DFT results

YTiBr6 (space group R3) by r2SCAN+D3(BJ) (remark: doubtful: the cell and its end members may not have kept one structure) => energy of mixing from YBr3 and TiBr3 in the R-3 structure 32.04 meV/atom